DFT results

[DFT (r2SCAN)] ScVB4 (space group P6/mmm, No. 191): r2SCAN electron-phonon resistivity at room temperature in the lowest-resistivity direction = 8.95 uOhm cm, resistivity ratio of the least conductive to the most conductive direction at the r2SCAN level = 2.13, electrical resistivity due to phonon scattering at 77 K, calculated with Ziman's formula and the r2SCAN functional = 0.35 uOhm cm, temperature coefficient of the phonon-limited resistivity at room temperature = 0.55 % per K, Drude mean free time of electrons at room temperature from the r2SCAN functional = 29.4 fs, intraband plasma energy at the r2SCAN level = 3.91 eV
[DFT (r2SCAN)] Y3GaBr3 (space group Pm-3m, No. 221): r2SCAN electron-phonon resistivity at room temperature in the lowest-resistivity direction = 33.66 uOhm cm, resistivity ratio of the least conductive to the most conductive direction at the r2SCAN level = 1, phonon-limited electrical resistivity at 77 K from the Ziman formula = 5.68 uOhm cm, temperature coefficient of the phonon-limited resistivity at room temperature in r2SCAN = 0.36 % per K, Drude mean free time of electrons at room temperature from the r2SCAN functional = 18.0 fs, intraband plasma energy at the r2SCAN level = 2.84 eV
[DFT (r2SCAN)] LiPdH (space group P4/mmm, No. 123): r2SCAN electron-phonon resistivity at room temperature in the lowest-resistivity direction = 2.75 uOhm cm, resistivity ratio of the least conductive to the most conductive direction at the r2SCAN level = 1.71, electrical resistivity due to phonon scattering at 77 K, calculated with Ziman's formula and the r2SCAN functional = 0.37 uOhm cm, temperature coefficient of the phonon-limited resistivity at room temperature = 0.537 % per K, Drude mean free time of electrons at room temperature from the r2SCAN functional = 28.1 fs, intraband plasma energy at the r2SCAN level = 6.76 eV
[DFT (r2SCAN)] RbBaNiH6 (space group F-43m, No. 216): r2SCAN electron-phonon resistivity at room temperature in the lowest-resistivity direction = 26.24 uOhm cm
[DFT (r2SCAN)] ZrCuSiP (space group P4/nmm): r2SCAN electron-phonon resistivity at room temperature in the lowest-resistivity direction = 12.44 uOhm cm, resistivity ratio of the least conductive to the most conductive direction at the r2SCAN level = 2.81, electrical resistivity due to phonon scattering at 77 K, calculated with Ziman's formula and the r2SCAN functional = 1.21 uOhm cm, temperature coefficient of the phonon-limited resistivity at room temperature = 0.418 % per K, Drude mean free time of electrons at room temperature from the r2SCAN functional = 28.8 fs, intraband plasma energy at the r2SCAN level = 3.28 eV
[DFT (r2SCAN)] Sc6OsBi2 (space group P-62m, No. 189): r2SCAN electron-phonon resistivity at room temperature in the lowest-resistivity direction = 233.62 uOhm cm
[DFT (r2SCAN)] Y3GaN (space group Pm-3m, No. 221): r2SCAN electron-phonon resistivity at room temperature in the lowest-resistivity direction = 27.16 uOhm cm, resistivity ratio of the least conductive to the most conductive direction at the r2SCAN level = 1, electrical resistivity due to phonon scattering at 77 K, calculated with Ziman's formula and the r2SCAN functional = 3.89 uOhm cm, temperature coefficient of the phonon-limited resistivity at room temperature in r2SCAN = 0.383 % per K, Drude mean free time of electrons at room temperature from the r2SCAN functional = 17.1 fs, intraband plasma energy at the r2SCAN level = 3.25 eV
[DFT (r2SCAN)] BaCaRh2H6 (space group P4mm, No. 99): r2SCAN electron-phonon resistivity at room temperature in the lowest-resistivity direction = 2.31 uOhm cm, resistivity ratio of the least conductive to the most conductive direction at the r2SCAN level = 20.11, electrical resistivity due to phonon scattering at 77 K, calculated with Ziman's formula and the r2SCAN functional = 0.35 uOhm cm, temperature coefficient of the phonon-limited resistivity at room temperature = 0.667 % per K, Drude mean free time of electrons at room temperature from the r2SCAN functional = 64.9 fs, intraband plasma energy at the r2SCAN level = 4.72 eV
[DFT (r2SCAN)] TiCuSiAs (space group P4/nmm, No. 129): r2SCAN electron-phonon resistivity at room temperature in the lowest-resistivity direction = 18.49 uOhm cm
[DFT (r2SCAN)] Rh2BeGe (space group Fm-3m): r2SCAN electron-phonon resistivity at room temperature in the lowest-resistivity direction = 14.20 uOhm cm, resistivity ratio of the least conductive to the most conductive direction at the r2SCAN level = 1, phonon-limited electrical resistivity at 77 K from the Ziman formula = 2.31 uOhm cm, temperature coefficient of the phonon-limited resistivity at room temperature in r2SCAN = 0.367 % per K, Drude mean free time of electrons at room temperature from the r2SCAN functional = 12.9 fs, intraband plasma energy at the r2SCAN level = 5.17 eV
[DFT (r2SCAN)] NaCl-type LaTe: r2SCAN electron-phonon resistivity at room temperature in the lowest-resistivity direction = 29.53 uOhm cm, resistivity ratio of the least conductive to the most conductive direction at the r2SCAN level = 1, electrical resistivity due to phonon scattering at 77 K, calculated with Ziman's formula and the r2SCAN functional = 6.49 uOhm cm, temperature coefficient of the phonon-limited resistivity at room temperature in r2SCAN = 0.34 % per K, Drude mean free time of electrons at room temperature from the r2SCAN functional = 6.8 fs, intraband plasma energy at the r2SCAN level = 4.94 eV
[DFT (r2SCAN)] NaNiSb2 (space group P-3m1, No. 164): r2SCAN electron-phonon resistivity at room temperature in the lowest-resistivity direction = 13.61 uOhm cm, resistivity ratio of the least conductive to the most conductive direction at the r2SCAN level = 5.29, electrical resistivity due to phonon scattering at 77 K, calculated with Ziman's formula and the r2SCAN functional = 3.64 uOhm cm, temperature coefficient of the phonon-limited resistivity at room temperature in r2SCAN = 0.35 % per K, Drude mean free time of electrons at room temperature from the r2SCAN functional = 14.6 fs, intraband plasma energy at the r2SCAN level = 4.23 eV
[DFT (r2SCAN)] SrRh2P2 (space group I4/mmm, No. 139): r2SCAN electron-phonon resistivity at room temperature in the lowest-resistivity direction = 35.23 uOhm cm
[DFT (r2SCAN)] Cu3SbSe4 (space group I-42m): r2SCAN electron-phonon resistivity at room temperature in the lowest-resistivity direction = 66.68 uOhm cm
[DFT (r2SCAN)] Li2PtH2 (space group Immm): r2SCAN electron-phonon resistivity at room temperature in the lowest-resistivity direction = 2.67 uOhm cm, resistivity ratio of the least conductive to the most conductive direction at the r2SCAN level = 42.37, electrical resistivity due to phonon scattering at 77 K, calculated with Ziman's formula and the r2SCAN functional = 0.71 uOhm cm, temperature coefficient of the phonon-limited resistivity at room temperature in r2SCAN = 0.45 % per K, Drude relaxation time at room temperature = 49.5 fs, intraband plasma energy at the r2SCAN level = 4.42 eV
[DFT (r2SCAN)] NiCuZn (space group I4mm, No. 107): r2SCAN electron-phonon resistivity at room temperature in the lowest-resistivity direction = 3.08 uOhm cm, resistivity ratio of the least conductive to the most conductive direction at the r2SCAN level = 1.37, electrical resistivity due to phonon scattering at 77 K, calculated with Ziman's formula and the r2SCAN functional = 0.57 uOhm cm, temperature coefficient of the phonon-limited resistivity at room temperature in r2SCAN = 0.36 % per K, Drude mean free time of electrons at room temperature from the r2SCAN functional = 31.7 fs, intraband plasma energy at the r2SCAN level = 6.40 eV
[DFT (r2SCAN)] Th2InH4 (space group I4/mcm): r2SCAN electron-phonon resistivity at room temperature in the lowest-resistivity direction = 20.42 uOhm cm, resistivity ratio of the least conductive to the most conductive direction at the r2SCAN level = 1.87, electrical resistivity due to phonon scattering at 77 K, calculated with Ziman's formula and the r2SCAN functional = 4.22 uOhm cm, temperature coefficient of the phonon-limited resistivity at room temperature in r2SCAN = 0.467 % per K, Drude mean free time of electrons at room temperature from the r2SCAN functional = 14.6 fs, intraband plasma energy at the r2SCAN level = 3.37 eV
[DFT (r2SCAN)] NaYTl2 (space group Fm-3m, No. 225): r2SCAN electron-phonon resistivity at room temperature in the lowest-resistivity direction = 16.63 uOhm cm, resistivity ratio of the least conductive to the most conductive direction at the r2SCAN level = 1, electrical resistivity due to phonon scattering at 77 K, calculated with Ziman's formula and the r2SCAN functional = 3.75 uOhm cm, temperature coefficient of the phonon-limited resistivity at room temperature in r2SCAN = 0.34 % per K, Drude mean free time of electrons at room temperature from the r2SCAN functional = 12.0 fs, intraband plasma energy at the r2SCAN level = 4.95 eV
[DFT (r2SCAN)] ScNi2Al (space group Fm-3m): r2SCAN electron-phonon resistivity at room temperature in the lowest-resistivity direction = 13.44 uOhm cm, resistivity ratio of the least conductive to the most conductive direction at the r2SCAN level = 1, electrical resistivity due to phonon scattering at 77 K, calculated with Ziman's formula and the r2SCAN functional = 2.31 uOhm cm, temperature coefficient of the phonon-limited resistivity at room temperature in r2SCAN = 0.36 % per K, Drude relaxation time at room temperature = 12.4 fs, intraband plasma energy at the r2SCAN level = 5.41 eV
[DFT (r2SCAN)] Li2LaIn (space group Fm-3m, No. 225): r2SCAN electron-phonon resistivity at room temperature in the lowest-resistivity direction = 80.14 uOhm cm, resistivity ratio of the least conductive to the most conductive direction at the r2SCAN level = 1, electrical resistivity due to phonon scattering at 77 K, calculated with Ziman's formula and the r2SCAN functional = 16.34 uOhm cm, temperature coefficient of the phonon-limited resistivity at room temperature in r2SCAN = 0.35 % per K, Drude mean free time of electrons at room temperature from the r2SCAN functional = 15.2 fs, intraband plasma energy at the r2SCAN level = 2.01 eV
[DFT (r2SCAN)] NiAs-type PtBi: r2SCAN electron-phonon resistivity at room temperature in the lowest-resistivity direction = 10.42 uOhm cm
[DFT (r2SCAN)] MgRh2Ga (space group Fm-3m, No. 225): r2SCAN electron-phonon resistivity at room temperature in the lowest-resistivity direction = 3.50 uOhm cm, resistivity ratio of the least conductive to the most conductive direction at the r2SCAN level = 1, electrical resistivity due to phonon scattering at 77 K, calculated with Ziman's formula and the r2SCAN functional = 0.52 uOhm cm, temperature coefficient of the phonon-limited resistivity at room temperature in r2SCAN = 0.366 % per K, Drude mean free time of electrons at room temperature from the r2SCAN functional = 38.3 fs, intraband plasma energy at the r2SCAN level = 6.04 eV
[DFT (r2SCAN)] KNaAu (space group Fmmm): r2SCAN electron-phonon resistivity at room temperature in the lowest-resistivity direction = 7.82 uOhm cm, resistivity ratio of the least conductive to the most conductive direction at the r2SCAN level = 3.25, electrical resistivity due to phonon scattering at 77 K, calculated with Ziman's formula and the r2SCAN functional = 3.13 uOhm cm, temperature coefficient of the phonon-limited resistivity at room temperature in r2SCAN = 0.339 % per K, Drude mean free time of electrons at room temperature from the r2SCAN functional = 17.5 fs, intraband plasma energy at the r2SCAN level = 4.53 eV
[DFT (r2SCAN)] BaInSn (space group P-6m2): r2SCAN electron-phonon resistivity at room temperature in the lowest-resistivity direction = 65.14 uOhm cm, resistivity ratio of the least conductive to the most conductive direction at the r2SCAN level = 2.41, phonon-limited electrical resistivity at 77 K from the Ziman formula = 24.21 uOhm cm, temperature coefficient of the phonon-limited resistivity at room temperature in r2SCAN = 0.34 % per K, Drude mean free time of electrons at room temperature from the r2SCAN functional = 7.4 fs, intraband plasma energy at the r2SCAN level = 2.48 eV